Computed values

Compound & Symmetry & Case & Theory & Remark & Result \\
\hline
CuPd$_{7}$ & Fm-3m & - & TM & doubtful & density of states within about 0.4 eV of the Fermi level 1.400 states/eV per atom \\
In$_{5}$Cu$_{3}$Ni$_{2}$ & Cm & - & r2SCAN & - & volume 16.6 Å³/atom \\
LaCa$_{6}$Te$_{8}$ & I4/mmm & neutral hydrogen in an interstitial position, 30-atom cell & PBEsol & - & density of states within about 0.4 eV of the Fermi level 0.287 states/eV per atom \\
AlMnTlF$_{6}$ & P312 & - & HISS & - & calculated widest gap near the Fermi level 6.223 eV; calculated gap between filled and empty levels 6.223 eV; largest spin moment on one atom 4.493 μB \\
PtNi$_{3}$Pd$_{8}$ & P1 & - & EAM (force field) & doubtful: the cell and its end members may not have kept one structure & energy of mixing from Pd2Ni and Pd2Pt in the C2/m structure -2.273 meV/atom \\
ordered Hf$_{2.5}$Zr$_{1.5}$N & C2/c & neutral zirconium vacancy (13-fold site), 40-atom cell & HSE06 & - & density of states within about 0.4 eV of the Fermi level 0.672 states/eV per atom \\
Sn3Si5C6Ge2 & P1 & Al substituting for Si (site 5 of 5), 1 in 10 & r2SCAN & - & density of states within about 0.4 eV of the Fermi level 0.037 states/eV per atom \\
SmZn2Al2 & I4/mmm & (100) surface, 6.2 Å film & PBEsol & not the ground state & calculated band gap 0.00 eV \\
ordered In$_{0.375}$Ga$_{0.5}$Al$_{0.125}$As & Cm & neutral indium self-interstitial, 32-atom cell, from the pure elements & PBEsol & doubtful & formation energy 2.55 eV \\
Sr3CuPtO6 & C2/c & Sb substituting for Pt, 1 in 4 & HSE06 & not the ground state & calculated gap between filled and empty levels 0.170 eV; net spin moment of the cell 3 μB; largest spin moment on one atom 0.710 μB \\
Ga$_{3}$PtLa (100) surface & I4mm & 10.8 Å film & BEEF-vdW & - & density of states within about 0.2 eV of the Fermi level 0.606 states/eV per atom \\
NiTiSrAs$_{2}$ & I-4m2 & - & r2SCAN & - & shear modulus (Hill average) 29.76 GPa; Young's modulus (Hill average) 78.29 GPa; Poisson's ratio (Hill average) 0.316; longitudinal speed of sound in a polycrystal 4.430 km/s; transverse speed of sound in a polycrystal 2.300 km/s; elastic Debye temperature 280.9 K \\
ordered Sn$_{0.125}$Ge$_{0.625}$Si$_{0.25}$ & P3m1 & gallium-for-silicon substitution (site 4 of 4), 1 in 12 & r2SCAN & - & substitution energy -0.32 eV \\
In8P7Sb & R3m & neutral Sb-on-In antisite (site 7 of 8), 48-atom cell & r2SCAN & - & mean outward shift of the defect site's first shell of neighbours 0.127 Å; largest shift of a host atom 0.331 Å \\
Au$_{3}$Sr (11-20) surface & R-3m & 4.7 Å film & HSE06 & - & calculated band gap 0.00 eV \\
Cu$_{5}$Au$_{4}$Ni (110) surface & P4/mmm & 8.2 Å film & AM05 & doubtful: it includes the strain energy of another functional's geometry & surface energy 1.74 J/m2 \\
Co$_{2}$Mn$_{3}$ (001) surface & C2/c & 8.7 Å film & optPBE-vdW & doubtful & work function 4.59 eV \\
ruthenium(III) iodide & - & ultrathin sheet & mBEEF & doubtful & work function 5.63 eV \\
ZrHf$_{2}$Se$_{2}$Te$_{4}$ & P3m1 & neutral tellurium vacancy (site 2 of 4), 36-atom cell & N12 & - & density of states within about 0.4 eV of the Fermi level 0.358 states/eV per atom \\
iron(II,III) oxide & Amm2 & calcium-for-iron substitution (site 1 of 2), 1 in 18 & v2-sregTM & - & spin polarisation near the Fermi level -1.10 %; net spin moment of the cell 4.552 μB; largest spin moment on one atom 3.800 μB \\
Pt$_{2}$La$_{2}$Ca & P4/mbm & neutral lanthanum vacancy, 30-atom cell & r²SCAN+SOC & - & density of states within about 0.4 eV of the Fermi level 0.697 states/eV per atom \\
UPS (100) surface & P4/nmm & 3.7 Å film & PBEsol+D4 & - & density of states within about 0.2 eV of the Fermi level 1.497 states/eV per atom; spin polarisation near the Fermi level 94.62 %; largest spin moment on one atom 2.013 μB \\
GeSi$_{2}$O$_{6}$ & C2/c & gallium-for-germanium substitution, 1 in 4 & OFR2 & - & net spin moment of the cell 1 μB; largest spin moment on one atom 0.141 μB \\
In$_{4}$Co$_{2}$Sc$_{3}$ & P-6 & neutral scandium-on-indium antisite (10-fold site), 27-atom cell, from the pure elements & HSE06 & doubtful: it includes the strain energy of another functional's geometry & formation energy -0.03 eV \\
Au2InSn & - & (100) film, about 8 Å thick ({11-20} on the underlying hexagonal axes), with Sb for the outermost In & BEEF-vdW & - & work function 4.73 eV \\
WV$_{2}$ZrC$_{2}$ & Pmma & - & HSE06 & - & calculated band gap 0.00 eV \\
D03-ordered triiron aluminide & - & hafnium-for-aluminum substitution, 1 in 8 & r²SCAN+rVV10 & - & substitution energy 0.61 eV \\
Cu$_{4}$AuLa & F-43m & silver-for-gold substitution, 1 in 4 & v2-sregTM & - & density of states within about 0.4 eV of the Fermi level 0.467 states/eV per atom \\
Hf2STe3 & C2/m & sheet, 1 layer & r²SCAN+D3(BJ) & - & electron affinity 4.75 eV \\
Al$_{2}$Mo$_{2}$TaW$_{3}$ & Pmm2 & - & r2SCAN & - & density of states within about 0.4 eV of the Fermi level 0.336 states/eV per atom; shear modulus (Hill average) 137.5 GPa; Young's modulus (Hill average) 347.2 GPa; energy of mixing from W3Mo3Al2 and W3Ta3Al2 in the Pmm2 structure -22.69 meV/atom; Poisson's ratio (Hill average) 0.263; longitudinal speed of sound in a polycrystal 5.722 km/s \\
Mo$_{3}$V$_{2}$Nb$_{4}$ (10-10) surface & P-3m1 & 7.8 Å film & HSE06 & - & work function 3.79 eV \\
HfTe (11-20) surface & P-6m2 & 7.4 Å film & PET-OMat-S (machine-learned potential) & - & surface energy 0.92 J/m2 \\